Calculated properties

Q: What does mBEEF give for the (110) face of PdTaTiHf [P4mm] (6.8 Å thin film) (remark: doubtful: it includes the strain energy of another functional's geometry)?
A: The surface energy per unit area is 2.1 J/m2.

Task: estimate the DFT (r2SCAN) result for an As-on-Sn substitution (As_Sn) (4-fold site) in Sn3GaRh4La2 [C222] (on 1 of 9 sublattice sites).
Answer: density of electronic states g(E) within roughly 0.4 eV on either side of the Fermi level 0.634 states/eV per atom

Task: estimate the DFT (PBEsol) result for the (110) face of V3S4 [C2/m] (9.2 Å thin film) (remark: not the ground state).
Answer: computed energy gap 0.0 eV

Q: What does LDA (VWN) give for Ru5AuGa6 [Immm]?
A: The density of electronic states g(E) within roughly 0.4 eV on either side of the Fermi level is 0.513 states/eV per atom.

Q: What does SCAN+rVV10 give for a (110) thin film of Al2PAs (≈8 Å thick, As → N substitution at the outermost As sites)?
A: The E_vac − E_VBM is 5.3 eV.

Task: estimate the DFT (PBEsol) result for CaBa2O3 [Immm].
Answer: modulus of rigidity (Hill average) 42.71 GPa, polycrystalline Young's modulus (Hill) 109.1 GPa, Poisson's ratio from the Hill-averaged bulk and shear moduli 0.278, longitudinal sound velocity vl (polycrystalline) 5.018 km/s, transverse elastic wave velocity in the polycrystal 2.784 km/s and Debye temperature derived from elastic moduli 350.9 K

Q: What does HSE12s give for Ta3W13 [Amm2]?
A: The density of electronic states g(E) within roughly 0.4 eV on either side of the Fermi level is 0.306 states/eV per atom.

Q: What does SG4 give for a neutral Ag-on-Mg antisite (Ag_Mg) in Ag3MgCa4 [P4/mmm] (32-atom supercell)?
A: The density of electronic states g(E) within roughly 0.4 eV on either side of the Fermi level is 0.719 states/eV per atom.